| Formula | Symmetry | Theory | Result |
|---|---|---|---|
| SrGe(AsO4)2 | C2/m | r2SCAN | nearest-neighbour bond length d(As–O) 1.65 angstrom; nearest-neighbour bond length d(Ge–O) 1.84 angstrom; nearest-neighbour bond length d(Sr–O) 2.57 angstrom |
| orthorhombic K2PtSe2 (potassium platinum selenide) | Immm | HSE06 | computed band-gap energy 2.00 eV |